DFT results

compound & system & functional & remark & quadrupole coupling C_Q of ¹⁷O [MHz] & field-gradient asymmetry η \\
\hline
InGaZnO4 in a low-density amorphous state at 5.24 g/cm³ & O atom (bonded to 1 In, 1 Ga and 2 Zn; 2.68 Å from the defect) at an O vacancy (charge +2; the missing O was bonded to 1 In, 2 Ga and 1 Zn; nearest metals Ga at 1.9 Å, Ga at 2.0 Å, Zn at 2.1 Å, In at 2.5 Å and Zn at 3.7 Å) & r²SCAN & such values missed their lab check; a learned potential made the glass; includes a lasting rearrangement of the glass & -2.37 & 0.89 \\